Q: What does hybrid DFT (HSE06) give for AlHg2KS4 (space group I222)?
A: The theoretical smallest direct gap is 3.023 eV.